Computed values

PdHfTe4 (space group No. 164), substitutional phosphorus impurity at the tellurium site (next to 3 Pd), 1/16 substitution | OFR2 | DOS within ~0.4 eV of EF: 0.335 states/eV per atom
TlY3 (space group No. 166), substitutional tin impurity at the thallium site, +0.75% biaxial strain in the (111) plane, 1/9 doping | SOGGA | DOS within ~0.4 eV of EF: 1.221 states/eV per atom
Al3Nb12Ti (space group No. 47) | HISS | DOS within ~0.4 eV of EF: 0.859 states/eV per atom
Cu3Au-type InPt3, substitutional rhodium impurity at the indium site, 1/8 substitution | optB88-vdW | DOS within ~0.4 eV of EF: 0.873 states/eV per atom
GaCoFeZr (space group No. 216), neutral gallium-site vacancy, 32 atoms per supercell | GGA-PBEsol | DOS within ~0.4 eV of EF: 0.983 states/eV per atom
LaZnHfAs3 (space group P21/m) | optB88-vdW | DOS within ~0.4 eV of EF: 0.133 states/eV per atom
Hf3Te2 (space group I4/mmm), I substituting for Te, 1 in 10 | HSEsol | DOS within ~0.4 eV of EF: 0.390 states/eV per atom
covellite CuS (space group No. 194), neutral copper-site vacancy (4-fold site), 36 atoms per supercell | r²SCAN | DOS within ~0.4 eV of EF: 0.369 states/eV per atom
Zn5AgCa2 (space group No. 11), neutral zinc-site vacancy (8-fold site), 32 atoms per supercell | GGA-PBEsol | DOS within ~0.4 eV of EF: 0.489 states/eV per atom
Sc4Se3S (space group Cmmm) | MS-B86bl | DOS within ~0.4 eV of EF: 0.489 states/eV per atom
BiIn5 (space group No. 155), neutral indium on the bismuth site, 24 atoms per supercell | GGA-PBEsol | DOS within ~0.4 eV of EF: 0.489 states/eV per atom
MnTe2 (space group No. 164) | rVV10 | DOS within ~0.4 eV of EF: 0.649 states/eV per atom | electron spin polarization in an energy window around EF: -0.10 % | maximum local spin moment: 3.320 μB; vs measured: MnTe2 (cubic, Pa-3): ordered moment = 5 μB (for Mn, 4.2 K)
Mo5TiGe2 (space group No. 115) | GGA-PBEsol | DOS within ~0.4 eV of EF: 0.461 states/eV per atom
VRuMo2O10 (space group P4), neutral B interstitial, 28-atom cell | SOGGA | DOS within ~0.4 eV of EF: 0.312 states/eV per atom | electron spin polarization in an energy window around EF: 40.91 % | total spin magnetic moment of the cell: 2.647 μB | maximum local spin moment: 1.170 μB
BaRh2Si2 (space group P21/c) | r²SCAN | DOS within ~0.4 eV of EF: 0.310 states/eV per atom
Sn12LaCa3 (space group No. 123), neutral tin-site vacancy (site 1 of 5), 32 atoms per supercell | GGA-PBEsol (remark: doubtful) | DOS within ~0.4 eV of EF: 0.495 states/eV per atom
In6Ni4La (space group No. 121) | BEEF-vdW | DOS within ~0.4 eV of EF: 0.481 states/eV per atom
VWS3Te (space group No. 156) | r2SCAN+D3(BJ) | DOS within ~0.4 eV of EF: 0.227 states/eV per atom | electron spin polarization in an energy window around EF: -30.72 % | maximum local spin moment: 1.015 μB
GaAg2Au2 (space group No. 15) | HSE | DOS within ~0.4 eV of EF: 0.261 states/eV per atom
SnCu3 (space group No. 194), substitutional gallium impurity at the copper site, 1/18 substitution | LDA | DOS within ~0.4 eV of EF: 0.250 states/eV per atom
Ni2Ti2HfSi3 (space group No. 6), neutral hafnium on the nickel site (3-fold site), 32 atoms per supercell | BEEF-vdW | DOS within ~0.4 eV of EF: 0.725 states/eV per atom
AlGa2InAs4 (space group No. 12) | BEEF-vdW (remark: doubtful) | DOS within ~0.4 eV of EF: 0.392 states/eV per atom
AgRbBr3 (space group No. 87) | PBEsol+D3(BJ) | DOS within ~0.4 eV of EF: 0.262 states/eV per atom
Cu3AgRu2 (space group No. 6) | r²SCAN | DOS within ~0.4 eV of EF: 1.013 states/eV per atom